r²SCAN run on hexagonal PbPdPr [P-62m], (0001) surface, terminated by Pd2Pb3 over Pr3Pd finished: E_vac − E_F = 4.39 eV
r²SCAN run on CsCl-type ruthenium aluminide, (100) surface, terminated by Ru over Al finished: E_vac − E_F = 4.55 eV
r²SCAN run on La9AlSn2 [P4/mmm], (101) surface, ending in half a plane of La over LaSn, 2 La and LaAl finished: E_vac − E_F = 2.71 eV
r²SCAN run on Heusler Co2TiSn [Fm-3m], (100) surface, ending in half a plane of Co over TiSn finished: E_vac − E_F = 3.99 eV
r²SCAN run on triclinic Ge5Si11 [P1], (010) surface, terminated by Ge over Si and Ge finished: E_vac − E_F = 4.83 eV
r²SCAN run on cubic InPt4Eu [F-43m], (111) surface, terminated by Eu over Pt finished: E_vac − E_F = 3.11 eV
r²SCAN run on hexagonal InMgDy [P-62m], (10-10) surface, terminated by Mg over InMgDy finished: E_vac − E_F = 3.48 eV
r²SCAN run on tetragonal Cu2RhHf [I4/mmm], (112) surface, terminated by Cu2RhHf over Cu2RhHf finished: E_vac − E_F = 4.55 eV
r²SCAN run on tetragonal Al4ScY3 [P4/mmm], (101) surface, terminated by Al over Y and Al finished: E_vac − E_F = 3.48 eV
r²SCAN run on tetragonal In2ZnRh4Y [P4/mmm], (001) surface, terminated by YIn over 2 Rh finished: E_vac − E_F = 3.35 eV
r²SCAN run on cubic GaRhFeHf [F-43m], (110) surface, terminated by GaRhFeHf over GaRhFeHf finished: E_vac − E_F = 4.41 eV
r²SCAN run on beta1-ZnNi, (101) surface, terminated by ZnNi over ZnNi finished: E_vac − E_F = 4.85 eV
r²SCAN run on Cu3SiO4 [I-42m], (114) surface, ending in O over 2 Cu finished: E_vac − E_F = 5.13 eV
r²SCAN run on orthorhombic titanium diphosphide [Pnma], (001) surface, terminated by P over Ti finished: E_vac − E_F = 4.48 eV
r²SCAN run on orthorhombic FeW3Ta4 [Pmmm], (011) surface, terminated by TaFe over TaW finished: E_vac − E_F = 3.95 eV
r²SCAN run on orthorhombic InAu3Mg2Y3 [Amm2], (011) surface, terminated by Au over Mg finished: E_vac − E_F = 3.53 eV
r²SCAN run on hexagonal NiCeAs [P-6m2], (0001) surface, terminated by a half-occupied layer of Ce over NiAs finished: E_vac − E_F = 2.23 eV
r²SCAN run on orthorhombic Cu4Y3Si4 [Immm], (001) surface, terminated by a half-occupied layer of Y over 2 Cu finished: E_vac − E_F = 3.25 eV
r²SCAN run on Heusler SnNi2Lu, (100) surface, terminated by 2 Ni over LuSn finished: E_vac − E_F = 4.40 eV
r²SCAN run on Ba2CaPt7B2 [R-3m], (10-11) surface, ending in Ca over Pt finished: E_vac − E_F = 2.83 eV
r²SCAN+rVV10 run on monoclinic Sn3Se4 [C2/m], (100) surface, terminated by Sn over 2 Se finished: E_vac − E_F = 4.36 eV
r²SCAN run on CrN2 [P63/mmc], (10-10) surface, ending in Cr over 4 N finished: E_vac − E_F = 4.14 eV
r²SCAN run on Y2Co3Al9 [Cmcm], (001) surface, ending in Y2Al3 over 2 Al finished: E_vac − E_F = 3.67 eV
r²SCAN run on filled β-manganese Co2Mo3N, (110) surface, terminated by N (out of Co2N) over 2 Mo finished: E_vac − E_F = 3.82 eV
r²SCAN+rVV10 run on monoclinic GaBa2GeN [P21/m], (100) surface, terminated by BaN over Ba finished: E_vac − E_F = 1.70 eV
r²SCAN run on cubic PbNi6Y12 [Im-3], (100) surface, terminated by 4 Y over Ni finished: E_vac − E_F = 3.11 eV
r²SCAN run on tetragonal Ni2YbGe2 [I4/mmm], (101) surface, terminated by Ni over Ge finished: E_vac − E_F = 4.82 eV
r²SCAN run on tetragonal W2Sr3N6 [I4/mmm], (103) surface, terminated by Sr over 2 N finished: E_vac − E_F = 2.40 eV
r²SCAN run on YPd2Ga3 [P6/mmm], (0001) surface, ending in 3 Ga over YPd2 finished: E_vac − E_F = 4.94 eV
r²SCAN+rVV10 run on monoclinic calcium diantimonide [P21/m], (10-1) surface, terminated by Sb over Sb finished: E_vac − E_F = 4.53 eV
r²SCAN run on orthorhombic Ti8BiO7 [Cmmm], (130) surface, terminated by O over Ti finished: E_vac − E_F = 3.73 eV
r²SCAN run on tetragonal SFMO [I4/m], (101) surface, terminated by O over SrO, O and Mo finished: E_vac − E_F = 3.59 eV